Calculated properties

Compound & Case & Theory & Remark & Length of the longest Si-H bond within the adsorbed species [angstrom] & d(Si–Cl) in the adsorbate [angstrom] \\
\hline
SiH3Cl adsorbed on the silicon-terminated (112) face of tetragonal WSi2 already covered with 16.9 fluorine atoms per square nanometer & 1.24 nm² cell & rev-vdW-DF2 & the surface itself rearranges; the layer has a lower arrangement that the search missed; may include a further rebuilding of the surface & 1.49 & 2.08 \\